| compound | system | functional | remark | result |
|---|---|---|---|---|
| wurtzite-structure Zn₀.₆₇Mg₀.₃₃O with 4.17% cation-site occupancy by aluminum and 2.08% charge-compensating metal-site vacancies | stress-free, one quasi-random Zn29Mg16Al2O48 cell, single domain | r2SCAN | not checked against measurements | piezoelectric stress constant e33 1.42 C/m²; piezoelectric stress constant e31 -0.63 C/m²; piezoelectric stress constant e15 -0.44 C/m²; effective piezoelectric stress coefficient e31,f of a clamped film -1.39 C/m² |
| wurtzite Al0.83Sc0.17N with compensating vacancies on 2.08% of the cation sites and compensating vacancies on 2.08% of the N sites | stress-free, one quasi-random Al39Sc8N47 cell, single domain | HSE06 | - | piezoelectric stress constant e33 2.07 C/m²; piezoelectric stress constant e31 -0.61 C/m²; piezoelectric stress constant e15 -0.27 C/m²; effective piezoelectric stress coefficient e31,f of a clamped film -1.56 C/m² |
| wurtzite-structure AlN containing 4.17 at.% lithium and 8.33 at.% titanium relative to total cations | stress-free, one quasi-random Al42Ti4Li2N48 cell, single domain | r2SCAN | not checked against measurements | piezoelectric stress constant e33 1.58 C/m²; piezoelectric stress constant e31 -0.54 C/m²; piezoelectric stress constant e15 -0.25 C/m²; effective piezoelectric stress coefficient e31,f of a clamped film -1.08 C/m² |
| w-Al₀.₆₇Sc₀.₃₃N:Y with Y at 16.7% of cation sites | stress-free, one quasi-random Al24Sc16Y8N48 cell, single domain | HSE06 | not checked against measurements | piezoelectric stress constant e33 2.96 C/m²; piezoelectric stress constant e31 -0.81 C/m²; piezoelectric stress constant e15 -0.22 C/m²; effective piezoelectric stress coefficient e31,f of a clamped film -3.14 C/m² |
| titanium-doped ZrO₂ in the polar Pca2_1 phase, Ti on 6.25% of cation sites | (001) film at -1% biaxial strain, one quasi-random Zr30Ti2O64 cell, single domain, axis 1 the long one and 3 along the polarization as counted from fluorite | LDA | not checked against measurements | piezoelectric stress constant e33 -1.54 C/m²; piezoelectric stress constant e31 -1.15 C/m²; piezoelectric stress constant e32 -1.91 C/m²; piezoelectric stress constant e15 -0.17 C/m²; piezoelectric stress constant e24 0.90 C/m² |
| cerium-doped HfO₂ in the polar Pca2_1 phase, Ce on 12.5% of cation sites | (111) film at 0% biaxial strain, one quasi-random Hf28Ce4O64 cell, single domain, axis 1 the long one and 3 along the polarization as counted from fluorite | PBEsol | not checked against measurements | piezoelectric stress constant e33 -1.40 C/m²; piezoelectric stress constant e31 -1.39 C/m²; piezoelectric stress constant e32 -1.27 C/m²; piezoelectric stress constant e15 -0.15 C/m²; piezoelectric stress constant e24 0.69 C/m² |
| yttrium-doped Hf₀.₅Zr₀.₅O₂ in the polar Pca2_1 phase, Y on 6.25% of cation sites with compensating V_O on 1.56% of O sites | (111) film at +2% biaxial strain, one quasi-random Hf15Zr15Y2O63 cell, single domain, axis 1 the long one and 3 along the polarization as counted from fluorite | r2SCAN | not checked against measurements | piezoelectric stress constant e33 -1.33 C/m²; piezoelectric stress constant e31 -2.70 C/m²; piezoelectric stress constant e32 -1.99 C/m²; piezoelectric stress constant e15 -0.42 C/m²; piezoelectric stress constant e24 0.68 C/m² |
| w-Ga₀.₇₅Sc₀.₂₅N:In with In at 16.7% of cation sites | stress-free, one quasi-random Ga28Sc12In8N48 cell, single domain | HSE06 | not checked against measurements | piezoelectric stress constant e33 1.42 C/m²; piezoelectric stress constant e31 -0.51 C/m²; piezoelectric stress constant e15 -0.28 C/m²; effective piezoelectric stress coefficient e31,f of a clamped film -1.15 C/m² |